Computed values

monoclinic HfO$_2$, complex formed by a N interstitial and Si replacing Hf, charge 0, spin 1/2, about C1 symmetry, nucleus: Hf with 7 O at 2.00 to 2.19 Å, 3.07 Å from the atom with the most spin; HSE06 (remark: this charge is never the stable one; the isotropic part lacks core polarization); isotropic ¹⁷⁷Hf hyperfine coupling a: 19.8 MHz; axial ¹⁷⁷Hf hyperfine coupling b (A∥ = a + 2b): 2.51 MHz